- OH adsorbed on amorphous SiO2 with 2.1 OSiMe3 and 2.1 OH per nm², coverage 0.69 per nm², intact: ωB97M-V//r2SCAN+rVV10 (remark: not checked against measurements; distant slab atoms move, so it may depend on the cell's size; one small patch, and a learned potential made the glass; the surface is metastable, as it has a lower form) adsorption energy E_ads (negative = exothermic) 0.17 eV